Simulation summary

formula & space group & functional & magnetization M [μB/atom] \\
\hline
1T-Te$_2$Ti & P$\bar{3}$m1 & PBE+D3 & 0.00 \\